Calculations on sodium silver tin bromide (NaAgSnBr₄) [Imma] with r2SCAN+rVV10 shifted to the HSE06 gap yield a photon energy at which the direct absorption coefficient reaches 1 μm⁻¹ of 3.25 eV, a calculated excess of the optical onset over the energy gap of 0.16 eV, a photon energy at which the direct absorption coefficient reaches 10 μm⁻¹ of 3.69 eV, a direct absorption coefficient at 589 nm of 0.00 per μm and an ideal solar conversion efficiency of a 0.5 micron thick PV cell without phonon-assisted absorption of 2.4 %.

With r2SCAN shifted to the HSE06 gap, we obtain for K₂PF₈ [C2/m] a photon energy at which the direct absorption coefficient reaches 1 μm⁻¹ of 4.63 eV, a calculated excess of the optical onset over the energy gap of 0.27 eV, a photon energy at which the direct absorption coefficient reaches 10 μm⁻¹ of 5.35 eV, a direct absorption coefficient at 589 nm of 0.00 per μm and an ideal solar conversion efficiency of a 0.5 micron thick PV cell without phonon-assisted absorption of 0.0 %.